formula; symmetry; case; functional; result
CrMn5RhIr5Pd; #123; -; r²SCAN; net magnetic moment 0.0 μB per atom
(0001)-oriented 4Hb-TaSe2 surface; #194; -; r²SCAN+D4; surface energy 0.2 J/m²
RbPb2IBr4; #140; -; vdW-DF3-opt2; volume 33 Å³ per atom
GdV3O6; P212121; -; r²SCAN; "largest atomic moment 6.84 μB; magnetisation 0.27 T; lead of parallel spins over the best other order -17 meV per magnetic atom"
Ga2GeSe2; #156; -; r²SCAN+rVV10; volume 24 Å³ per atom
vysotskite (PdS); -; (121) facet; r²SCAN; ionization potential 5.8 eV
Li2AgI3; #36; -; r²SCAN+rVV10; "density 4.25 g/cm³; energy above competing phases 9 meV/atom; cohesive energy 2.79 eV/atom"
Nb3Si2Se6F6; P321; -; optB86b-vdW; "density 4.37 g/cm³; energy above competing phases 85 meV/atom; states at Fermi level 0.35 per eV per atom"
Na2ZrSe2; #164; -; r²SCAN+rVV10; "exfoliation energy 44.7 meV/Å²; exfoliation energy without the dispersion term 38.6 meV/Å²"
Bi16TiSi11O47(O2); #1; -; HSE06; volume 15 Å³ per atom
Zr3Sn; #221; -; r²SCAN; bulk modulus 105 GPa
Be26PdS27; F-43m; -; HSE06; computed band gap 0.3 eV
K2BaAu4; #166; -; r²SCAN; formation energy -0.5 eV per atom
Ti2GaAl5Ge; #119; -; r²SCAN; "density 4.33 g/cm³; energy above competing phases 32 meV/atom; cohesive energy 4.14 eV/atom; states at Fermi level 0.29 per eV per atom"
(100)-oriented ordered Hg0.5Cd0.5Te0.25Se0.75 surface; #115; -; r²SCAN+rVV10; surface energy 0.3 J/m²
(301)-oriented Mg11Zn4VS16 surface; #139; -; r²SCAN; surface energy 0.6 J/m²